4H-carborundum, silicon-site vanadium adjacent to silicon-site arsenic, 4H polytype, charge 0, spin 1, on the hexagonal site of Si and the quasi-cubic site of Si, about Cs symmetry, nucleus: Si with 4 C at 1.84 to 1.90 Å, 3.09 Å from the atom with the most spin, mean of 2 alike by PBEsol on HSE06 geometries → Voronoi atomic spin population ρ 0.013 electrons
monoclinic hafnium dioxide (space group P2_1/c), oxygen–niobium defect pair (O_{i}–Nb_{Hf}), charge -2, spin 1/2, about C1 symmetry, nucleus: Nb with 8 O at 2.03 to 2.37 Å, part of the defect and with the most spin by r2SCAN on HSE06 geometries → Voronoi atomic spin population ρ 0.764 electrons
HfZrO4 (hafnium zirconate) (space group Pc), hafnium-site silver (Ag_{Hf}), polar orthorhombic phase, Hf and Zr in alternate (001) planes, charge +1, spin 1, about C1 symmetry, nucleus: Zr with 7 O at 2.02 to 2.26 Å, 4.37 Å from the atom with the most spin by DD-PBE0 on HSE06 geometries (remark: a lower, rearranged state exists) → Voronoi atomic spin population ρ -0.013 electrons
diamond cubic Si (space group Fd-3m), Au on Si's site next to interstitial Li, charge -1, spin 1/2, about C1 symmetry, nucleus: Si with 3 Si at 2.32 to 2.36 Å, 1 Au at 2.41 Å and 1 Li at 2.69 Å, 3.81 Å from the atom with the most spin by PBEsol on HSE06 geometries → Voronoi atomic spin population ρ 0.062 electrons
β-trisilicon tetranitride, silicon-site vanadium, charge -2, spin 3/2, about Cs symmetry, nucleus: Si with 4 N at 1.64 to 1.77 Å, 2.98 Å from the atom with the most spin by PBEsol on HSE06 geometries → Voronoi atomic spin population ρ 0.008 electrons
zinc-blende gallium(III) phosphide (space group F-43m), silicon–oxygen defect pair (Si_{Ga}–O_{P}), charge -1, spin 1/2, about C1 symmetry, nucleus: Ga with 3 P at 2.42 to 2.57 Å and 1 Ga at 2.81 Å, with the most spin by HSE06 (remark: this charge is never the stable one) → Voronoi atomic spin population ρ 0.179 electrons, l = 0 projected spin population in the atom's PAW sphere 0.152 electrons, site-projected net spin of p character (PAW sphere) 0.031 electrons, d-orbital spin population in the atom's PAW sphere -0.001 electrons
zinc-blende GaAs (space group F-43m), O on As's site next to Si on As's site, charge -1, spin 1/2, about C1 symmetry, nucleus: As with 4 Ga at 2.44 to 2.47 Å, 2.47 Å from the atom with the most spin by r2SCAN on HSE06 geometries (remark: this charge is never the stable one) → Voronoi atomic spin population ρ 0.053 electrons
wurtzite AlN (space group P63mc), Ca on Al's site next to Zr on Al's site, charge -1, spin 1/2, about Cs symmetry, nucleus: Al with 4 N at 1.84 to 1.90 Å, 3.21 Å from the atom with the most spin, mean of 2 alike by DD-PBE0 on HSE06 geometries → Voronoi atomic spin population ρ 0.011 electrons
alpha-Al2O3 (space group R-3c), Y on Al's site next to Zr on Al's site, charge -1, spin 1, about C1 symmetry, nucleus: Y with 6 O at 2.10 to 2.30 Å, part of the defect, 2.7 Å from the atom with the most spin by DD-PBE0 on HSE06 geometries → Voronoi atomic spin population ρ 0.303 electrons
monoclinic zirconium oxide (space group P2_1/c), oxygen–titanium defect pair (O_{i}–Ti_{Zr}), charge -1, spin 1/2, about C1 symmetry, nucleus: Ti with 7 O at 1.84 to 2.61 Å, part of the defect, 3.64 Å from the atom with the most spin by DD-PBE0 on HSE06 geometries (remark: this charge is never the stable one) → Voronoi atomic spin population ρ -0.001 electrons
A-lanthanum(III) oxide, lanthanum-site scandium (Sc_{La}), charge +1, spin 1/2, about Cs symmetry, nucleus: La with 7 O at 2.34 to 2.80 Å, 2.8 Å from the atom with the most spin, mean of 2 alike by HSE06 → Voronoi atomic spin population ρ -0.005 electrons, site-projected net spin of p character (PAW sphere) -0.001 electrons, d-orbital spin population in the atom's PAW sphere -0.002 electrons
diamond-cubic germanium, substitutional platinum (Pt_{Ge}), at the measured lattice, charge -1, spin 1/2, about Cs symmetry, nucleus: Ge with 4 Ge at 2.45 Å, 6.26 Å from the atom with the most spin, mean of 2 alike by DD-PBE0 on HSE06 geometries (remark: sensitive to the k-mesh) → Voronoi atomic spin population ρ 0.011 electrons